## Σ5(310) Ir bicrystal with Ca at the boundary
Our DFT code (PBE) results
grain-boundary energy γGB: -0.079 J m⁻²
solute segregation energy ΔE_seg: -2.42 eV per solute
embrittlement potency: 1.05 eV per solute
segregation energy ΔE_seg for the least favourably bound solute atom: -2.42 eV

## wurtzite aluminum arsenide
r²SCAN+rVV10 results
magnetic moment per atom: 0.00 Bohr magnetons per atom

## trigonal AgGeSb2Te5 in P3m1
r²SCAN+D4 results
magnetic moment per atom: 0.00 Bohr magnetons per atom

## GaAs with 30% AlAs, doped with 10^18 cm⁻³ Zn, grown at 800 °C with anion share 0.5
VASP (PBEsol with hybrid band edges) results
common logarithm of the number of holes per cubic centimeter: 17.84
log10 of the compensating charge density in cm⁻³: 14.16
log10 of the solubility limit in cm⁻³: 19.57
supersaturation Δμ: -0.657 eV

## orthorhombic La2SbO2 in Cmce
HSE06 results
calculated lowest direct bandgap: 1.34 eV

## SnO, doped with 10^19.56 cm⁻³ Na and 10^19.4 cm⁻³ Pb, grown at 300 °C with anion share 1
VASP (PBEsol) results
remark: in holes, at the solubility limit
log₁₀(doping limit/cm⁻³): 19.35

## cubic LiPt2Al(111) slab in Fm-3m
r²SCAN+rVV10 results
surface energy γ: 1.79 J m⁻²

## tetragonal lutetium oxychloride (LuOCl) in P4/nmm
r²SCAN+rVV10 results
ΔEf: -3.41 eV per atom
expt.: LuOCl (phase not stated): formation enthalpy -227 kcal/mol (298 K)